r²SCAN run on Cu8AgB8C31N32 (Cm, monoclinic) finished: density = 2.00 g/cm³, energy above competing phases = 548 meV/atom, cohesive energy = 5.64 eV/atom
r²SCAN run on Hf4N5 (I4/m) finished: density = 11.55 g/cm³, energy above competing phases = 33 meV/atom, cohesive energy = 7.39 eV/atom, states at Fermi level = 0.16 per eV per atom
r2SCAN+rVV10 run on Sn3SrSe4 (R-3m, rhombohedral) finished: density = 5.61 g/cm³, energy above competing phases = 63 meV/atom, cohesive energy = 3.76 eV/atom
r2SCAN+rVV10 run on CrGe3S8F48 (C2/m, monoclinic) finished: density = 2.87 g/cm³, energy above competing phases = 24 meV/atom, cohesive energy = 3.49 eV/atom
r²SCAN run on Ti3V2Si3 (P63/mcm) finished: density = 4.79 g/cm³, energy above competing phases = -33 meV/atom, states at Fermi level = 0.44 per eV per atom
r2SCAN+rVV10 run on Ni3SrB (Imma, orthorhombic) finished: density = 6.30 g/cm³, energy above competing phases = 32 meV/atom, cohesive energy = 4.79 eV/atom, states at Fermi level = 0.38 per eV per atom
r²SCAN run on NbGeAs (P4/nmm, tetragonal) finished: density = 7.81 g/cm³, energy above competing phases = 21 meV/atom, cohesive energy = 4.89 eV/atom, states at Fermi level = 0.31 per eV per atom
r2SCANh run on Sr3MgZr4(AsO4)8 (Cm), no spin finished: density = 4.21 g/cm³
r²SCAN run on Zr6CN (P-31c, trigonal) finished: density = 6.36 g/cm³, energy above competing phases = 67 meV/atom, cohesive energy = 6.56 eV/atom, states at Fermi level = 0.80 per eV per atom
r²SCAN run on TcNd2N3 (Immm, orthorhombic) finished: density = 8.05 g/cm³, energy above competing phases = 18 meV/atom, states at Fermi level = 0.21 per eV per atom
r2SCAN+U+rVV10 run on V2O5H3 (Cm, monoclinic) finished: density = 3.60 g/cm³, energy above competing phases = 6 meV/atom; vs observed: V2O5H3 (haggite, C2/m): density = 3.53 g/cm³
PBE0 run on CrIn7Si4F24 (P-43m, cubic) finished: density = 3.83 g/cm³, energy above competing phases = 76 meV/atom
r²SCAN run on AlBe4Ni (F-43m, cubic) finished: density = 3.74 g/cm³, energy above competing phases = -46 meV/atom, cohesive energy = 4.21 eV/atom, states at Fermi level = 0.21 per eV per atom
r2SCAN+rVV10 run on Ga2SeS2 (I41md, tetragonal) finished: density = 3.86 g/cm³, energy above competing phases = 9 meV/atom, cohesive energy = 3.75 eV/atom
rev-vdW-DF2 run on Ba2CaO3 (P-3m1) finished: density = 5.42 g/cm³, energy above competing phases = 83 meV/atom
r²SCAN run on ZrP2O6F2 (P-3m1, trigonal) finished: density = 3.04 g/cm³, energy above competing phases = -28 meV/atom, cohesive energy = 5.78 eV/atom
r2SCAN+rVV10 run on 1T-NbSe2 (P-3m1, trigonal) finished: density = 6.30 g/cm³, energy above competing phases = 47 meV/atom, cohesive energy = 5.02 eV/atom, states at Fermi level = 0.60 per eV per atom; vs observed: NbSe2 (P63/mmc): density = 6.28 g/cm³
r2SCANh run on Be16Ge15BiAs32 (P-4) finished: density = 5.01 g/cm³, energy above competing phases = 25 meV/atom
r²SCAN run on VCu12As3S16 (R3c, rhombohedral) finished: density = 4.45 g/cm³, energy above competing phases = 22 meV/atom, cohesive energy = 3.74 eV/atom
r²SCAN run on AlMoZr (Cmcm, orthorhombic) finished: density = 6.61 g/cm³, cohesive energy = 5.34 eV/atom, states at Fermi level = 0.699 per eV per atom
r2SCAN0 run on ZrHf5Sr24O36 (P-3, trigonal) finished: density = 5.95 g/cm³, energy above competing phases = 70 meV/atom
r²SCAN run on WSr3O6 (R-3, rhombohedral) finished: density = 5.64 g/cm³, energy above competing phases = 22 meV/atom, cohesive energy = 6.00 eV/atom
r²SCAN run on Mn3ZnO7 (R-3, rhombohedral) finished: density = 4.86 g/cm³, energy above competing phases = 27 meV/atom, cohesive energy = 4.76 eV/atom
r²SCAN run on Ni10Pr2H (Cmm2, orthorhombic), non-spin-polarized finished: density = 8.58 g/cm³, states at Fermi level = 1.22 per eV per atom
r²SCAN run on PtKAs (P63/mmc, hexagonal) finished: density = 6.58 g/cm³, energy above competing phases = 135 meV/atom, cohesive energy = 3.65 eV/atom, states at Fermi level = 0.74 per eV per atom
r²SCAN run on CdGeN2 (Pmc21) finished: density = 6.75 g/cm³, energy above competing phases = 55 meV/atom, cohesive energy = 3.68 eV/atom
r²SCAN run on NiMoWP3 (C2/m, monoclinic) finished: density = 8.52 g/cm³, energy above competing phases = 66 meV/atom, cohesive energy = 5.24 eV/atom, states at Fermi level = 0.41 per eV per atom
r²SCAN run on Ti7Co16Ge8Bi (Fm-3m, cubic) finished: density = 8.51 g/cm³, energy above competing phases = 106 meV/atom, cohesive energy = 4.77 eV/atom, states at Fermi level = 0.18 per eV per atom
r2SCAN+rVV10 run on ordered Ge0.5Si0.5S2 (I-4, tetragonal) finished: density = 2.82 g/cm³, energy above competing phases = -1 meV/atom, cohesive energy = 4.09 eV/atom
r²SCAN run on Ga3Pd4Ca2 (Cmce, orthorhombic) finished: density = 7.36 g/cm³, energy above competing phases = 5 meV/atom, cohesive energy = 4.03 eV/atom, states at Fermi level = 0.38 per eV per atom
r²SCAN run on SrWO4 (P21/c) finished: density = 6.23 g/cm³, energy above competing phases = 41 meV/atom, cohesive energy = 6.37 eV/atom; vs observed: SrWO4 (scheelite, I41/a): density = 6.354 g/cm³
r²SCAN run on Ca2LaSnN (P4/mmm) finished: density = 4.77 g/cm³, energy above competing phases = -84 meV/atom, cohesive energy = 4.38 eV/atom, states at Fermi level = 0.03 per eV per atom